DFT results

Q: What does HSE06 hybrid DFT give for the (111) face of L12 Rh3Ti (8.8 Å thin film)?
A: The E_vac − E_F is 4.61 eV.

Q: What does r2SCAN+SOC give for the (110) surface of Ti2TaMo3 (P4mm) (4.4 Å film)?
A: The E_vac − E_F is 4.51 eV.

Task: estimate the r2SCAN meta-GGA result for the (11-20) face of Ba-Au-Sn compound BaAuSn (#194) (7.0 Å thin film).
Answer: E_vac − E_F 3.34 eV

Q: What does DFT-LDA give for the (110) face of V-Ni compound VNi (#123) (10.6 Å thin film)?
A: The E_vac − E_F is 4.55 eV.